r²SCAN on HSE06 geometries predicts that the Hf-Mg pair (Hf_Al–Mg_Al) in theta-aluminum oxide (charge +1, spin 1/2, on the Al site with 6 O at a mean 1.93 Å and the Al site with 6 O at a mean 1.93 Å, about C1 symmetry, nucleus: Al with 6 O at 1.87 to 1.96 Å, 1.96 Å from the atom with the most spin) (remark: HSE06, which gave the structure, may spread the hole too far; the isotropic part lacks core polarization) has an isotropic component of the aluminum-27 hyperfine interaction of -13.3 MHz and an axial part b of the aluminum-27 hyperfine interaction (A∥ = A_iso + 2b) of 0.62 MHz.
HSE06 gives C on N's site next to Ga on Al's site in wurtzite AlN (space group P63mc) (charge +1, spin 1, about C1 symmetry, nucleus: Al with 3 N at 1.85 Å and 1 C at 2.15 Å, 2.15 Å from the atom with the most spin) (remark: the isotropic part lacks core polarization) an isotropic component of the aluminum-27 hyperfine interaction of -12.4 MHz and an axial part b of the aluminum-27 hyperfine interaction (A∥ = A_iso + 2b) of 7.55 MHz.